- FeCoMn (Pnma): PET-OMat-S (machine-learned potential) incompressibility 130 GPa
- Mn5Ni (Amm2): MEAM (force field) incompressibility 142 GPa